| formula | symmetry | case | method | result |
|---|---|---|---|---|
| ordered Hf<sub>0.5</sub>Zr<sub>1.5</sub>Se<sub>3</sub> | No. 12 | - | r2SCAN meta-GGA | magnetic moment 0.00 Bohr magnetons per atom |
| Y2MgZrO6 | P21/c | - | r2SCAN meta-GGA | magnetic moment 0.00 Bohr magnetons per atom |
| Cu<sub>4</sub>Ge<sub>4</sub>Ho<sub>3</sub> | No. 71 | - | r2SCAN meta-GGA | shear modulus G 76 GPa; Young's modulus 186 GPa |
| Fe<sub>2</sub>O<sub>5</sub>Sr<sub>3</sub> | No. 71 | - | spin-polarised G0W0@HSE06 | HSE06+G0W0 offset of the lowest empty d level above the conduction band minimum 1.63 eV |
| SrIr2GaSi | P4/nmm | - | r2SCAN meta-GGA | E<sub>form</sub> -0.83 eV atom⁻¹ |
| F<sub>9</sub>OPS | No. 62 | - | HSE06+D3 | computed band gap 7.38 eV |
| Ga2SiSe | I-42d | - | HSE06 hybrid DFT | computed band gap 1.78 eV |
| Fe<sub>7</sub>NiPtTa<sub>3</sub> | No. 156 | - | r2SCAN meta-GGA | shear modulus G 85 GPa; Young's modulus 221 GPa |
| MgSiSr | No. 62 | - | LAK | theoretical density 3.06 g/cm^3; formation energy with respect to competing phases 20 meV per atom |
| CdAl2O(BO3)2 | R32 | (10-14) surface | r2SCAN meta-GGA | surface energy per unit area 0.75 J m⁻² |
| AlHfZn | No. 74 | - | r2SCAN meta-GGA | theoretical density 9.09 g/cm^3; formation energy with respect to competing phases -7 meV per atom; cohesive energy per atom 4.27 eV atom⁻¹; density of states at the Fermi level 0.51 per eV per atom |
| IrNaS<sub>2</sub> | No. 166 | (0001) face | r2SCAN meta-GGA | VBM depth below vacuum 1.92 eV |